Computed values

At the DFT (r2SCAN) level, the (10-10) surface of BaAl2O4 (P6322) (ending in Al2O over 2 O, from the bulk band edges) shows an IP of 6.94 eV.
According to hybrid DFT (HSE06), the (10-1) surface plane of BiMnO(PO4) (P2_1/c, no. 14) (top layer O, then O, O and BiMn, from the bulk band edges) has an IP of 6.17 eV.
According to r2SCAN+rVV10, the (001) surface plane of CuGaGeTe4 (I-4, no. 82) (top layer Ga, then 2 Te, from the bulk band edges) has an IP of 4.85 eV.
At the DFT (r2SCAN) level, the (01-12) surface plane of BaZn(CO3)2 (R-3, no. 148) (top layer O, then C, O, O and BaZn, from the bulk band edges) shows an IP of 7.41 eV.
At the hybrid DFT (HSE06) level, the (10-14) surface plane of TlPrTe2 (R-3m, no. 166) (top layer Te, then TlPr, from the bulk band edges) (remark: 4f levels left out) shows an IP of 4.19 eV.
At the DFT (r2SCAN) level, the (001) surface plane of Sr2CuFeO3S (P4/nmm, no. 129) (top layer O, then Sr, from the bulk band edges) shows an IP of 2.74 eV.
According to r2SCAN+rVV10, the (010) surface plane of BaPdS2 (Cmcm, no. 63) (top layer Ba, then 2 S, from the bulk band edges) has an IP of 3.48 eV.
At the DFT (r2SCAN) level, the (001) surface plane of GaAlP2 (I-42d, no. 122) (top layer half a layer of P, then GaAl, from the bulk band edges) shows an IP of 5.88 eV.
At the DFT (r2SCAN) level, the (311) surface of AlCr5Se8 (F-43m) (ending in Cr (out of 3 Cr) over 2 Se (out of 3 Se) and Cr, from the bulk band edges) shows an IP of 4.54 eV.
At the DFT (r2SCAN) level, the (010) surface of KNp(SO4)2 (P-1) (ending in O over O and K, from the bulk band edges) shows an IP of 4.74 eV.
At the hybrid DFT (HSE06) level, the (010) surface plane of monoclinic potassium hexachlorostannate (top layer Cl, then Cl, from the bulk band edges) shows an IP of 8.45 eV.
At the hybrid DFT (HSE06) level, the (11-20) surface plane of Nd3MnAlS7 (P6_3, no. 173) (top layer Nd, then NdS2, from the bulk band edges) (remark: 4f levels left out) shows an IP of 4.57 eV.
At the DFT (r2SCAN) level, the (103) surface plane of Hg-1212 (P4/mmm, no. 123) (top layer O, then O and Ba, from the bulk band edges) shows an IP of 3.98 eV.
According to hybrid DFT (HSE06), the (100) surface plane of BaSm2S4 (Pnma, no. 62) (top layer Ba, then S, from the bulk band edges) (remark: 4f levels left out) has an IP of 4.85 eV.
According to hybrid DFT (HSE06), the (001) surface of Ba3Sn2 (P43212) (ending in Ba over Sn, from the bulk band edges) has an IP of 2.24 eV.
At the DFT (r2SCAN) level, the (100) surface plane of thallium(I) nitrate-III (Pnma, no. 62) (top layer 2 O, then N, from the bulk band edges) shows an IP of 6.82 eV.
According to hybrid DFT (HSE06), the (0001) surface of Rb2HfF6 (P-3m1) (ending in Rb over 3 F, from the bulk band edges) has an IP of 9.64 eV.
At the r2SCAN+rVV10 level, the (20-1) surface plane of Sb2AsSe2 (C2/m, no. 12) (top layer Sb, then SbAsSe, from the bulk band edges) shows an IP of 4.35 eV.
According to DFT (r2SCAN), the (100) surface plane of magnesium metaphosphate (C2/c, no. 15) (top layer 2 O, then P and O, from the bulk band edges) has an IP of 11.27 eV.
According to r2SCAN+rVV10, the (110) surface plane of AgHg2InS4 (I-42m, no. 121) (top layer Hg2S2, then AgInS2, from the bulk band edges) has an IP of 5.94 eV.
According to DFT (r2SCAN), the (001) surface plane of Ba2InSn (P2_1/m, no. 11) (top layer Ba, then In, from the bulk band edges) has an IP of 1.87 eV.
According to hybrid DFT (HSE06), the (001) surface plane of Ba(PF6)F (P-1, no. 2) (top layer half a layer of F, then F and F, from the bulk band edges) has an IP of 9.50 eV.
At the hybrid DFT (HSE06) level, the (11-20) surface plane of Zn3GaAlSe6 (R3, no. 146) (top layer Se (out of Zn2Se3), then Zn, from the bulk band edges) shows an IP of 6.35 eV.
According to r2SCAN+rVV10, the (010) surface of AsS2 (P-1) (ending in S over S and As, from the bulk band edges) has an IP of 5.76 eV.
At the DFT (r2SCAN) level, the (010) surface plane of YMoN3 (C2/c, no. 15) (top layer 2 N, then Y, from the bulk band edges) shows an IP of 6.25 eV.
At the DFT (r2SCAN) level, the (111) surface plane of Cu2MoO4 (Fddd, no. 70) (top layer half a layer of Cu, then CuO3, from the bulk band edges) shows an IP of 5.37 eV.
At the r2SCAN+rVV10 level, the (100) surface plane of Cd4Te3S (Pmn2_1, no. 31) (top layer Cd, then 2 Te, from the bulk band edges) shows an IP of 5.60 eV.
According to r2SCAN+rVV10, the (011) surface of BPS4 (I222) (ending in S over S and BP, from the bulk band edges) has an IP of 6.10 eV.
According to r2SCAN+rVV10, the (010) surface plane of Ba2LaAlSe5 (Cmc2_1, no. 36) (top layer Se, then Se, from the bulk band edges) has an IP of 6.44 eV.
At the hybrid DFT (HSE06) level, the (100) surface plane of K2SnCl4·H2O (Pnma, no. 62) (top layer 2 Cl, then H, Sn, HO and 2 K, from the bulk band edges) shows an IP of 6.66 eV.
According to DFT (r2SCAN), the (110) surface of MgBeSi2P4 (I-4) (ending in MgSiP2 over P, from the bulk band edges) has an IP of 5.31 eV.
According to DFT (r2SCAN), the (101) surface plane of cadmium germanium nitride (I-42d, no. 122) (top layer half a layer of N, then Cd, from the bulk band edges) has an IP of 5.20 eV.